Calculated properties

Cu2Ag4Fr2TeS3 (Cm)
functional: DFT (PBEsol)
V/N: 31.3 Å^3/atom

Al3Co4Fe (P4/mmm)
functional: DFT (PBEsol)
lattice parameter a: 2.826 Å
length of lattice vector c: 11.25 Å

Au5SrBa4 (110) surface (P4/mmm), 11.0 Å film
functional: DFT (r2SCAN)
mean nearest-neighbor separation: 3.274 Å
film thickness t from the outermost nuclear positions: 8.663 Å
minimum nearest-neighbour distance: 3.151 Å

SrH12O6Cl2 (P321), Br_{Cl} defect, 1 in 4
functional: WC
substitution energy E_sub: 0.39 eV

Pt2GdSi2 (100) surface (P4/nmm), 4.2 Å film
functional: DFT (r2SCAN)
E_vac − EF: 4.31 eV

WMo3C4 (Pmn21), (100) surface, 7.2 Å film
functional: r2SCAN+SOC
remark: doubtful: it includes the strain energy of another functional's geometry
specific surface energy: 3.66 J m-2

Ru3Sc4Si (110) surface (P4/mmm), 11.4 Å film
functional: DFT (PBEsol)
E_vac − EF: 4.19 eV

ε-Al8Fe5
functional: HISS
DOS within ~0.4 eV of EF: 0.253 states/eV per atom
spin polarization ratio near the Fermi energy: 4.74 %
largest atomic spin magnetic moment: 2.892 μ_B

wurtzite InP (P63mc), Nb substituting for In, 1 in 18
functional: r2SCAN+rVV10
total spin moment per cell: 2 μ_B
largest atomic spin magnetic moment: 1.152 μ_B

W2Al (P-3m1), (11-20) surface, 6.6 Å film
functional: r2SCAN+SOC
E_vac − EF: 4.84 eV

Pt4Ca4SiGe3 (R3)
functional: DFT (PBEsol)
incompressibility: 82 GPa

In2PdSr2 (010) surface (C2/m), 8.8 Å film
functional: HSEsol
theoretical Eg: 0.00 eV

Cu8Pd, (100)-oriented slab, about 12 Å thick ({110} on the underlying cubic axes), with Au for the outermost Cu
functional: DFT (PBEsol)
mean nearest-neighbor separation: 2.517 Å
vertical distance between the top and bottom atoms: 10.77 Å
substituent–host NN distance in the slab: 2.615 Å

beta-BiCsS2 (001) surface, 10.8 Å film
functional: DFT (PBEsol)
ionization potential: 4.36 eV

GaSrSb (Pnma)
functional: PET-OMAD-S (machine-learned potential)
remark: without LO-TO splitting
highest-frequency Γ mode without LO–TO splitting: 193 1/cm

BiCu3Se4 (I-42m), W_{Bi} defect, 1 in 4
functional: hybrid DFT (HSE06)
DOS within ~0.4 eV of EF: 0.201 states/eV per atom

Rh4Ni5, (100) film, about 8 Å thick ({110} on the underlying cubic axes), with Fe for the outermost Ni
functional: DFT (r2SCAN)
magnetic moment per atom: 1.25 μB per atom

Mo3N2 (C2/c), neutral Mo_{i} defect, 30-atom cell
functional: r2SCAN+SOC
DOS within ~0.4 eV of EF: 0.491 states/eV per atom

IrMoNbZr (F-43m), Sn_{Nb} defect, 25% Sn
functional: vdW-DF3-opt2
DOS within ~0.4 eV of EF: 0.437 states/eV per atom

L12 Pt3Zr (111) surface (Pm-3m), 9.2 Å film
functional: PET-MAD-S 1.6 (machine-learned potential)
specific surface energy: 1.94 J m-2

Ru2Co3Cu5 (P-6m2), Fe substituting for Ru, 16.7% Fe
functional: DFT (r2SCAN)
lattice parameter a: 2.565 Å
length of lattice vector c: 20.62 Å
⟨d⟩ from the doped site to its 12 NNs: 2.546 Å
relative change in volume per atom: -0.647 %

Cr (Im-3m), (311) surface, 4.7 Å film
functional: PET-OMat-S (machine-learned potential)
specific surface energy: 3.45 J m-2
expt.: Cr (bcc, Im-3m): mean surface energy 2.2 J/m²

Ti2CF2 MXene, neutral V_{C} defect, 35-atom cell, from the pure elements
functional: r2SCAN+D3(BJ)
E_f: 3.45 eV

Zn3AuPd5Mg3 (Imm2)
functional: hybrid DFT (HSE06)
theoretical Eg: 0.00 eV